Calculated properties

[DFT (r2SCAN)] Y2CuZn2 (space group Immm): field gradient Vzz (Zn) = -2.32 ×10²¹ V/m², field gradient's asymmetry (Zn) = 0.67, quadrupole coupling size (Zn) = 6.83 MHz, highest NQR line (Zn) = 1.91 MHz